interstitial H in amorphous In-Ga oxide (In:Ga = 1:5), 180-atom sample no. 3 by r²SCAN + transition-state theory (remark: a learned potential made the glass; the activation energy is too high, to judge by measurements) -> activation energy of the defect diffusion coefficient, charge +1, 100–400 °C 1.56 eV, log10 of the diffusion pre-exponential factor D$_0$ in cm²/s, charge state +1, 100 to 400 °C -0.6
interstitial H in amorphous In-Zn oxide (In:Zn = 1:2), 156-atom sample no. 2 by DD-PBE0 + transition-state theory with r²SCAN prefactors (remark: a learned potential made the glass; the activation energy is too high, to judge by measurements; corrected for the glass's own relaxation) -> activation energy of the defect diffusion coefficient, charge +1, 100–400 °C 1.34 eV, log10 of the diffusion pre-exponential factor D$_0$ in cm²/s, charge state +1, 100 to 400 °C -1.3
interstitial H in amorphous InGaZnO4 of low density (5.24 g/cm³), 168-atom sample no. 4 by DD-PBE0 + transition-state theory with r²SCAN prefactors (remark: a learned potential made the glass; the activation energy is too high, to judge by measurements; the highest saddle's energy is only estimated) -> activation energy of the defect diffusion coefficient, charge +1, 100–400 °C 1.21 eV, log10 of the diffusion pre-exponential factor D$_0$ in cm²/s, charge state +1, 100 to 400 °C -2.7
an O vacancy in amorphous Ga2O3, 180-atom sample no. 1 by r²SCAN + transition-state theory (remark: a learned potential made the glass; not checked against measurements) -> activation energy of the defect diffusion coefficient, charge +2, 100–400 °C 2.01 eV, log10 of the diffusion pre-exponential factor D$_0$ in cm²/s, charge state +2, 100 to 400 °C -0.3
an O vacancy in amorphous In-Ga-Zn oxide (In:Ga:Zn = 3:2:1), 174-atom sample no. 6 by HSE06 + transition-state theory with r²SCAN prefactors (remark: a learned potential made the glass; not checked against measurements) -> activation energy of the defect diffusion coefficient, charge +2, 100–400 °C 1.49 eV, log10 of the diffusion pre-exponential factor D$_0$ in cm²/s, charge state +2, 100 to 400 °C 0.8
an O vacancy in amorphous In-Ga-Zn oxide (In:Ga:Zn = 2:3:1), 174-atom sample no. 3 by DD-PBE0 + transition-state theory with r²SCAN prefactors (remark: a learned potential made the glass; not checked against measurements) -> activation energy of the defect diffusion coefficient, charge +2, 100–400 °C 1.35 eV, log10 of the diffusion pre-exponential factor D$_0$ in cm²/s, charge state +2, 100 to 400 °C -2.6
O vacancy in amorphous In–Ga–Zn–O with a cation ratio In:Ga:Zn of 2:1:3, structure 2, 162 atoms per cell by HSE06 + transition-state theory with r²SCAN prefactors (remark: a learned potential made the glass; not checked against measurements; corrected for the glass's own relaxation) -> activation energy of the defect diffusion coefficient, charge +2, 100–400 °C 0.90 eV, log10 of the diffusion pre-exponential factor D$_0$ in cm²/s, charge state +2, 100 to 400 °C -0.5
vacant O site in amorphous In–Ga oxide (In:Ga = 3:1), mean of the samples by HSE06 + transition-state theory with r²SCAN prefactors (remark: a learned potential made the glass; not checked against measurements) -> activation energy of the defect diffusion coefficient, charge +2, 100–400 °C 1.43 eV
H interstitial in amorphous In-Zn-O (In:Zn = 1:3), structure 7, 153 atoms per cell by HISS + transition-state theory with r²SCAN prefactors (remark: a learned potential made the glass; the activation energy is too high, to judge by measurements) -> activation energy of the defect diffusion coefficient, charge +1, 100–400 °C 1.46 eV, log10 of the diffusion pre-exponential factor D$_0$ in cm²/s, charge state +1, 100 to 400 °C 0.1
vacant O site in amorphous In–Ga oxide (In:Ga = 1:1), structure 2, 180 atoms per cell by HSE06 + transition-state theory with r²SCAN prefactors (remark: a learned potential made the glass; not checked against measurements; corrected for the glass's own relaxation) -> activation energy of the defect diffusion coefficient, charge +2, 100–400 °C 1.18 eV, log10 of the diffusion pre-exponential factor D$_0$ in cm²/s, charge state +2, 100 to 400 °C -1.7
H interstitial in amorphous In-Ga-Zn-O (In:Ga:Zn = 2:2:1), structure 1, 168 atoms per cell by r²SCAN + transition-state theory (remark: a learned potential made the glass; the activation energy is too high, to judge by measurements) -> activation energy of the defect diffusion coefficient, charge +1, 100–400 °C 1.29 eV, log10 of the diffusion pre-exponential factor D$_0$ in cm²/s, charge state +1, 100 to 400 °C -1.0
vacant O site in amorphous Ga–Zn oxide (Ga:Zn = 5:1), structure 7, 174 atoms per cell by HSE06 (relaxed in HSE06) + transition-state theory with r²SCAN prefactors (remark: a learned potential made the glass; not checked against measurements) -> activation energy of the defect diffusion coefficient, charge +2, 100–400 °C 1.27 eV, log10 of the diffusion pre-exponential factor D$_0$ in cm²/s, charge state +2, 100 to 400 °C -2.3
H interstitial in amorphous In-Ga-O (In:Ga = 2:1), structure 1, 180 atoms per cell by DD-PBE0 + transition-state theory with r²SCAN prefactors (remark: a learned potential made the glass; the activation energy is too high, to judge by measurements) -> activation energy of the defect diffusion coefficient, charge +1, 100–400 °C 1.24 eV, log10 of the diffusion pre-exponential factor D$_0$ in cm²/s, charge state +1, 100 to 400 °C -1.6
H interstitial in amorphous In-Ga-Zn-O (In:Ga:Zn = 4:2:3), structure 5, 168 atoms per cell by DD-PBE0 + transition-state theory with r²SCAN prefactors (remark: a learned potential made the glass; the activation energy is too high, to judge by measurements) -> activation energy of the defect diffusion coefficient, charge +1, 100–400 °C 1.50 eV, log10 of the diffusion pre-exponential factor D$_0$ in cm²/s, charge state +1, 100 to 400 °C 0.0
an O vacancy in amorphous In-Ga-Zn oxide (In:Ga:Zn = 5:1:6), 162-atom sample no. 5 by HSE06 + transition-state theory with r²SCAN prefactors (remark: a learned potential made the glass; not checked against measurements) -> activation energy of the defect diffusion coefficient, charge +2, 100–400 °C 1.06 eV, log10 of the diffusion pre-exponential factor D$_0$ in cm²/s, charge state +2, 100 to 400 °C -1.2
H interstitial in amorphous In-Ga-Zn-O (In:Ga:Zn = 1:4:1), structure 7, 174 atoms per cell by HSE06 + transition-state theory with r²SCAN prefactors (remark: a learned potential made the glass; the activation energy is too high, to judge by measurements) -> activation energy of the defect diffusion coefficient, charge +1, 100–400 °C 1.22 eV, log10 of the diffusion pre-exponential factor D$_0$ in cm²/s, charge state +1, 100 to 400 °C -2.2